Q: What does PBE give for In2AlBO6 in R32, rhombohedral (remark: doubtful: the cell and its end members may not have kept one structure)?
A: The InBO3–InAlO3 mixing energy (R-3c endmembers as reference) is 66.68 meV/atom.